With r2SCAN, we obtain for ZrCuAgIn (F4̄3m) an imaginary part of the interband dielectric function at 0.5 eV of 1.5, an imaginary part of the interband dielectric function at 0.75 eV of 6.1, an imaginary part of the interband dielectric function at 1 eV of 11, an imaginary part of the interband dielectric function at 1.25 eV of 15, an imaginary part of the interband dielectric function at 1.5 eV of 19 and an imaginary part of the interband dielectric function at 2 eV of 14.

With HSE06, we obtain for nickel disulphide (P2₁/c) a theoretical band gap of 1.4 eV. Measurements on NiS2 (vaesite, Pa-3) find a band gap of 0.3 eV (300 K, approximate value).

Calculations on Rb₂TlNi₂F₇ (I4/mmm) with r2SCAN+U shifted to the HSE06 gap yield a refractive index perpendicular to the c axis at 589 nm of 1.65 and a refractive index for 589 nm light polarised parallel to the c-axis of 1.64.

With r2SCAN, we obtain for V₁₂MnGa₃ (Pmmm) a per-atom electron population of the occupied V(3d) states of 4.0, an occupied V 3d band centre relative to EF of -1.56 eV, a per-atom electron population of the occupied Mn(3d) states of 5.8, an occupied Mn 3d band centre relative to EF of -2.39 eV, a per-atom electron population of the occupied Ga(4s) states of 1.2 and an occupied Ga 4s band centre relative to EF of -7.34 eV.

With r2SCAN+rVV10 shifted to the HSE06 gap, we obtain for C₈H₈CdN₄S₂ (C2/c) a refractive index n (λ → ∞) of 1.87, an optical dielectric constant of 3.48, an index of refraction at 589 nm of 1.92, a birefringence Δn at long wavelengths of 0.446, a double refraction for 589 nm light of 0.500 and an Abbe number Vd of 22.

With r2SCAN, we obtain for LaY₃Au₂ (Pmc2₁) an avg. Bader vol. (La) of 26.3 Å^3, an avg. Bader vol. (Y) of 18.7 Å^3 and an avg. Bader vol. (Au) of 41.0 Å^3.

Calculations on NaGeBr₃ (R3c) with r2SCAN+rVV10 yield a CBM effective mass of 0.68 mₑ.

Calculations on Ag₂FeScO₄ (P3̄m1) with r2SCAN+U yield a mean atoms-in-molecules (AIM) charge on Ag of 0.53 e, a mean atoms-in-molecules (AIM) charge on Fe of 1.92 e, a mean atoms-in-molecules (AIM) charge on Sc of 2.07 e and a mean atoms-in-molecules (AIM) charge on O of -1.26 e.

Calculations on GdCu₂InO₄ (P3̄m1) with r2SCAN shifted to the HSE06 gap yield a refractive index perpendicular to the c axis at 589 nm of 2.30 and a refractive index for 589 nm light polarised parallel to the c-axis of 2.09.

With r2SCAN, we obtain for Lu2ZrO5 (Cmcm) a band gap pressure coefficient of 5.0 meV/GPa, a theoretical band gap volume deformation potential of -0.80 eV, a theoretical logarithmic volume derivative of the minimum direct bandgap of -1.00 eV and a K of 159 GPa.

Calculations on Ba2MgPd3Sb4 (P-4m2) with r2SCAN+rVV10 yield a Vzz at the Ba nucleus of 4.08 ×10²¹ V/m², a η of the EFG at Ba of 0.54, a Ba quadrupolar coupling constant CQ (absolute value) of 23.3 MHz, a highest pure quadrupole resonance frequency of barium of 12.2 MHz, a Vzz at the Mg nucleus of -0.20 ×10²¹ V/m² and a η of the EFG at Mg of 0.00.

With HSE06, we obtain for RbNaMnCl₄ (P2₁/m) a theoretical lowest direct bandgap of 5.26 eV.

With r2SCAN, we obtain for PtAg₅Zn₆ (Immm) a minimum platinum–zinc bond distance d_min of 2.61 angstrom and a minimum silver–zinc bond distance d_min of 2.68 angstrom.

Calculations on Ba₁₁Bi₉O₃₀ (P1̄) with r2SCAN yield a density of states at the Fermi energy including spin-orbit interaction of 0.13 per eV per atom.

Calculations on Ca₂Cu₂In (Cmmm) with r2SCAN yield a nearest-neighbour Cu–Cu distance of 2.46 angstrom, a minimum copper–indium bond distance d_min of 2.87 angstrom and a minimum calcium–copper bond distance d_min of 2.98 angstrom.

Calculations on Na4BaSi2Se6 (C2) with r2SCAN+rVV10 yield an elastic tensor component C44 of 17.8 GPa, an elastic tensor component C55 of 21.2 GPa, an elastic tensor component C66 of 16.0 GPa, an elastic tensor component C15 of -4.4 GPa, an elastic tensor component C25 of 5.3 GPa and an elastic tensor component C35 of -0.1 GPa.

Calculations on La₂NiIn₁₀ (I4/mmm) with r2SCAN yield a bare plasma frequency ωpl of 3.51 eV, a r.m.s. Fermi speed of 6.97 ×10⁵ m/s, a resistivity–mean free path product (ρλ) of 31.5 ×10⁻¹⁶ Ω m², an ωp,min of 1.65 eV, a max. plasma freq. of 4.13 eV and a ρ0λ along the best axis of 23.4 ×10⁻¹⁶ Ω m².

Calculations on NaCo3(HAsO4)2(AsO4) (C2/c) with r2SCAN+U yield a magnetic moment of 0.0 μB per atom.

Calculations on FrKH₂ (R3̄m) with r2SCAN+rVV10 yield an electron DOS effective mass of 1.1 mₑ, a NC (300 K) of 2.9e+19 cm^-3, an energy separation between the two lowest conduction bands of 1.72 eV, an effective hole mass of 0.76 mₑ, a mh* (DOS) of 0.83 mₑ and an effective density of states in the valence band at 300 K of 1.9e+19 cm^-3.

Calculations on C6H16F4N2Si (P21) with r2SCAN+rVV10 yield a shear elastic modulus of 7.3 GPa, an elastic modulus (E) of 18.8 GPa, a Poisson's ratio of 0.29, a mass density of 1.61 g/cm^3, a K of 15.0 GPa and an AU of 2.1.

Calculations on KLaP4O12 (P21) with r2SCAN yield a La quadrupolar coupling constant CQ (absolute value) of 26.9 MHz and a highest pure quadrupole resonance frequency of lanthanum of 5.30 MHz.

Calculations on La₂NiPd (P2₁/m) with r2SCAN yield a mean atoms-in-molecules (AIM) charge on La of 1.26 e, a mean atoms-in-molecules (AIM) charge on Ni of -1.14 e and a mean atoms-in-molecules (AIM) charge on Pd of -1.39 e.

Calculations on NdCrS3 (Pnma) with r2SCAN yield an elastic tensor component C11 of 129 GPa, an elastic tensor component C12 of 58.9 GPa, an elastic tensor component C13 of 74.7 GPa, an elastic tensor component C22 of 182 GPa, an elastic tensor component C23 of 51.3 GPa and an elastic tensor component C33 of 173 GPa.

With r2SCAN, we obtain for Zr₃AuAl₃Si₂ (P6̄2m) a R(450 nm) of 48 %, a R(550 nm) of 54 %, a R(633 nm) of 54 % and a R(650 nm) of 54 %.